Calculated properties

r2SCAN predicts that the (211) surface of eta-phase (Ni2Nb3Si) (NM calculation) has a surface energy σ of 2.64 J/m2.

HSE06 predicts that Ag2Te3O8 (space group P212121) has a theoretical minimum direct energy gap of 2.87 eV and a theoretical Eg (with SOC) of 2.83 eV.

r2SCAN gives the (105) surface of titanium disilicide (space group I41/amd) a surface energy σ of 1.69 J/m2.

r2SCAN gives Th7Ge2S6 (space group Fm-3m) a magnetic moment per atom of 0.00 μ_B/atom.

r2SCAN gives TiHf3KN5 (space group R3m) a density ρ of 9.21 g cm⁻³, an energy above the convex hull of competing phases of 43 meV atom⁻¹, a cohesive energy per atom of 6.55 eV/atom and a Fermi-level density of states of 0.16 per eV per atom.

r2SCAN predicts that Ir2OsW (space group Pmmn) has an average volume per atom of 14.4 Å3/atom.

HSE06 predicts that Ru3Ge4As3 (space group Im-3m) has a theoretical bandgap energy of 0.39 eV.

r2SCAN+rVV10 predicts that SnZnLi2Te4 (space group I-4) has a formation energy from the elements of -0.65 eV/atom.

r2SCAN gives VLiRb2O4 (space group Cmc21) a formation energy from the elements of -2.44 eV/atom.

r2SCAN+rVV10 gives AuO2 (space group Pnma) an incompressibility of 111 GPa.

r2SCAN gives ZrBe4N4 (space group P4/nbm) an electron effective mass in the lightest direction of 0.44 m0, a m*e along the heaviest axis of 6.38 m0, an energy separation to the next conduction band at the CBM of 0.46 eV, a minimum interband spacing to the next-higher band over near-edge electron states of 0.21 eV, an energy separation between the CBM and the opposite-spin conduction band edge of 0.00 eV and a hole effective mass in the lightest direction of 0.18 m0.

HSE06 predicts that Al2YLaO6 (space group P21/m) has a theoretical minimum direct energy gap of 6.10 eV.

r2SCAN predicts that ErCo3B2 (space group P6/mmm) has a density ρ of 9.60 g cm⁻³, an energy above the convex hull of competing phases of 14 meV atom⁻¹ and a Fermi-level density of states of 0.34 per eV per atom.

r2SCAN+rVV10 predicts that AlBiSr2O6 (space group P21/c) has a density ρ of 6.78 g cm⁻³, an energy above the convex hull of competing phases of -1 meV atom⁻¹ and a cohesive energy per atom of 5.29 eV/atom.

r2SCAN predicts that NaAlO2 (space group P63/mmc) has a formation energy from the elements of -2.80 eV/atom. As measured, NaAlO2 (Pna21) has a formation enthalpy of -273 kcal/mol (298 K).

r2SCAN+U+rVV10 gives FeAs2O4 (space group P42/mbc) a density ρ of 4.46 g cm⁻³ and an energy above the convex hull of competing phases of 2 meV atom⁻¹.